Simulation summary

- tetragonal Nb₄MnRu₃ [P4/mmm, No. 123]: DFT (r2SCAN) formation energy -0.17 eV per atom